DFT results

Task: estimate the r2SCAN with the gap of HSE06, with independent particles result for SiSe2 [I-4] (gap: HSE06, wavelength: 193, period: 100, width: 30, height: 150).
Answer: film RI at 193 nm 2.21 and optical constant k of the film at 193 nm 1.24

Q: What does r2SCAN with the gap of HSE06, with independent particles give for InGa3Al4I16 [No. 3] (gap: HSE06, wavelength: 193, period: 100, width: 30, height: 150)?
A: The film RI at 193 nm is 2.11 and the optical constant k of the film at 193 nm is 1.26.

Task: estimate the r2SCAN with the gap of HSE06, with independent particles result for Pb3MoO6 [No. 2] (gap: HSE06, wavelength: 193, period: 100, width: 30, height: 150).
Answer: film RI at 193 nm 2.18 and optical constant k of the film at 193 nm 1.31

Task: estimate the r2SCAN with the gap of r2SCANh, with independent particles result for Cu3Ti2Ta2O12 [No. 201] (gap: own, wavelength: 193, period: 100, width: 30, height: 150).
Answer: film RI at 193 nm 2.19 and optical constant k of the film at 193 nm 1.09